According to DFT (r2SCAN), Ni7Ge (space group #187) (remark: doubtful) has a Hill-averaged shear modulus G_H of 80.78 GPa, an aggregate Young's modulus Y (VRH) of 214.5 GPa, an elastic stiffness constant C11 of 337.6 GPa, an elastic stiffness constant C12 of 143.1 GPa, an elastic stiffness constant C13 of 141.8 GPa and an elastic stiffness constant C33 of 341.2 GPa.